Computed values

Pb5Sn2Se2Te5 [No. 160], at a pressure of 2 GPa
functional: r²SCAN
cell volume per atom: 31.3 Å³/atom

MgCuZn2Se4 [I-42m], +2% uniaxial strain along [100], other dimensions held
functional: r²SCAN
mean nearest-neighbour (NN) spacing: 2.447 angstrom
shortest Cu–X distance (X in the first shell): 2.412 angstrom
longest Cu–neighbour distance in the first coordination sphere: 2.412 angstrom

Mg2LaTaO6 [R3]
functional: PBEsol
ΘD (elastic): 455.5 K

KPtO6I [No. 149]
functional: r²SCAN
remark: without LO-TO splitting
highest Γ-point phonon frequency: 673 cm⁻¹

NbAl3 [Pm-3m]
functional: PBEsol
D(E) averaged from about 0.2 eV below to about 0.2 eV above EF: 0.548 states/eV per atom
average Fermi velocity: 5.318 10⁵ m/s
arithmetic mean of the Voigt and Reuss shear moduli: 69.22 GPa
isotropic Young's modulus in the Voigt–Reuss–Hill (VRH) scheme: 176.4 GPa
c11: 183.8 GPa
c12: 103.0 GPa

VOF3 [No. 39]
functional: PBEsol+DMFT
maximum long-time d-shell magnetic moment in the paramagnetic phase: 0.061 μ_B
largest unscreened (instantaneous) d-shell local moment: 1.383 μ_B

BeTl2GeTe4 [No. 121], I-42m-type order, 33% pairs of dissimilar atoms
functional: vdW-DF2
D(E) averaged from about 0.4 eV below to about 0.4 eV above EF: 0.323 states/eV per atom

Pt2NiAl3 [No. 115]
functional: SevenNet-l3i5 (machine-learned potential)
cell volume per atom: 17.3 Å³/atom